Computed values

Cd₂BiAsS₆ (P3̄1m), P-31m order with 33% unlike pairs by PBE → energy relative to the P-31m order with 67% unlike pairs 19.73 meV/atom